Computed values

r²SCAN+rVV10 run on substrate-free 1L 2H-MoS2 with one Na adatom (remark: a shallow level, mostly set by the cell's size; depends on the cell's size; such values missed their lab check) finished: transition level above valence band (+1/0) = 1.39 eV, transition level below conduction band (+1/0) = 0.38 eV, transition level relative to the vacuum level (+1/0) = -4.77 eV
hybrid DFT (HSE06) run on oxygen vacancy in amorphous In–Zn–O (In:Zn = 2:1), mean over 9 sites with 3 In around the O site, Fermi level at the conduction band minimum, against ½O2 (remark: a learned potential made the glass; not checked against measurements) finished: formation energy (charge +2) = 2.17 eV
r²SCAN ΔSCF on r²SCAN+rVV10 geometries run on clean NiAl(110) surface, surface Al atom (bonded to 6 Ni and 2 Al, and to Cl of the adsorbate; 0.2 Å above the adsorbate-free surface's top heavy atom) beside intact adsorbed AlMe2Cl, coverage 1.08 per nm² (remark: its lab check passed, but had no case like this) finished: core-level Al 2p3/2 binding-energy shift (relative to the substrate's own line) = 0.46 eV, initial-state part of the Al 2p3/2 shift (relative to the substrate's own line) = 0.58 eV, final-state (screening) part of the Al 2p3/2 shift (relative to the substrate's own line) = -0.12 eV
r²SCAN+rVV10 run on rearranged form of α-cristobalite SiO2(101) with NH2, after replacing 3.7 NH2 per nm² by Cl, reaction NH2(surface) + 1/2 Cl2(g) → Cl(surface) + 1/2 N2(g) + H2(g), 1.63 nm² cell (remark: not checked against measurements; the surface is metastable, as it has a lower form) finished: mean reaction energy (from zero up to this coverage) = -0.25 eV
r²SCAN+rVV10 run on clean (110) surface of tungsten, reaction HfCpCl3 → Hf(C5H5)Cl2* + Cl* (HfCpCl3 = trichloro(cyclopentadienyl)hafnium) at a full inhibitor layer of bis(dimethylamino)dimethylsilane (bound by SiMe2(NMe2)2 → SiC4H12N* + C2H6N*; 1.3 per nm²), 1.48 nm² cell finished: Bader charge of the reacting W atom at the transition state = 0.06 e, Bader charge of the reacting Hf atom at the transition state = 2.11 e, Bader charge of the reacting Cl atom at the transition state = -0.73 e
LC-ωPBE run on near-interface C dangling bond with three Si back-bonds at SiO2 on both polar faces of 4H-SiC, in model 4, 0.8 Å into the 4H-SiC from interface 2, the C face, (000-1), of 4H-SiC against SiO2, total charge 0, reaction: C• + H2 → C-H + H (remark: one path at one site in one model; the products have a lower arrangement; the same calculation in HSE06 missed its lab check) finished: energy of the final state relative to the neutral dangling bond alone and H2 in the gas = 0.51 eV
a mean-field microkinetic model on RPBE//rev-vdW-DF2 (worse than guessing on published processes) run on thermal TiSi ALD cycle TiCl4/purge/SiH2Cl2/purge on Si-terminated TiSi(210) (axes b < c < a), doses: 10 Pa for 2 s then 100 Pa for 10 s, with 5 s purges (remark: this model missed its lab check; no growth of TiSi; that may be false, as this functional puts deposition too far uphill; the amount may depend on the film's assumed reach) finished: net Si growth per cycle (400 °C) = 0.00 atoms/nm², net Ti growth per cycle (400 °C) = 0.00 atoms/nm²
r²SCAN on r²SCAN+rVV10 geometries run on amorphous AlN, reaction Al-N + H2 → Al-H + H-N of one molecule with one Al-N bond, lowest found in a search over such bonds (remark: barely checked against measurements; a learned potential made the glass; probably about 0.2 eV too low, to judge by coupled cluster on molecules; the search is unsure in glasses with a metal; the molecule may have easier ways to react) finished: transition-state energy (relative to the free gas and the empty glass) = 0.85 eV